DFT results

Q: What does r2SCAN+rVV10 give for In₂TeSe₄ (No. 12)?
A: The crystal density is 5.55 g cm⁻³, the E_hull (compound itself excluded from the hull) is 16 meV atom⁻¹ and the E_coh per atom is 3.12 eV per atom.

Q: What does derived from displacements and Berry phases for the dielectric response (r2SCAN+U) give for FeVO₄-I?
A: The frequency of the softest polar mode is 166 cm⁻¹.

Q: What does r2SCAN meta-GGA give for Mg2HgTe3 (I-4m2) (temperature: 300)?
A: The r2SCAN Boltzmann-transport lattice thermal conductivity κ_l along the best-conducting direction at room temperature is 2.01 W/(m·K), the isotopically pure average lattice thermal conductivity at room temperature (r2SCAN, BTE) is 1.66 W/(m·K), the four-phonon (4ph) share of scattering among the phonons responsible for heat transport at room temperature from the Peierls–Boltzmann equation in r2SCAN is 26.6 %, the mean free path above which phonons carry half of the heat at room temperature (Boltzmann transport, r²SCAN) is 19.9 nm, the BTE-calculated LTC along the a axis at room temperature using r2SCAN is 2.01 W/(m·K) and the phonon thermal conductivity along b at room temperature from r²SCAN Boltzmann transport calculations is 2.01 W/(m·K).

Task: estimate the r2SCAN meta-GGA result for the YNiC₂ (100) surface (No. 38) (no spin).
Answer: surface energy σ 1.89 J/m^2

Task: estimate the r2SCAN meta-GGA result for Hf₃Co (No. 63).
Answer: largest local moment 0.87 μ_B, μ_0M_s 0.00 T, magnitude of the spin polarisation P at the Fermi energy 0.00 % and energy gain of the FM state over the most stable alternative spin configuration -19 meV per magnetic atom

Q: What does DD-r2SCANH with spin-orbit coupling give for irarsite (IrAsS) (No. 198)?
A: The computed bandgap energy is 2.18 eV.

Q: What does r2SCAN meta-GGA give for Zr₂CoNiGeSb (No. 160)?
A: The shear modulus is 85 GPa and the elastic modulus (E) is 214 GPa.

Task: estimate the r2SCAN meta-GGA result for DyAlWO₆ (No. 33) (remark: 4f moments left out).
Answer: magnetic moment per atom 0.00 Bohr magnetons per atom